Simulation summary

NiS2 (Fd-3m) was studied in a learned potential, quasi-harmonic to first order, on a structure that the potential relaxed and DFT didn't, where its mean linear thermal expansivity at 300 K calculated with a machine-learned force field (MLFF) equals 5.6 ×10⁻⁶ K⁻¹, its average linear CTE (300–1000 K, MLIP) equals 6.3 ×10⁻⁶ K⁻¹, its average Grüneisen parameter at 300 K from a machine-learning potential equals 0.48, its thermal pressure coefficient αK_T at 300 K (MLIP) equals 1.03 MPa/K, its α_a(300 K) from a machine-learned interatomic potential equals 5.6 ×10⁻⁶ K⁻¹ and its MLIP-predicted axial thermal expansion coefficient α_b at 300 K equals 5.6 ×10⁻⁶ K⁻¹.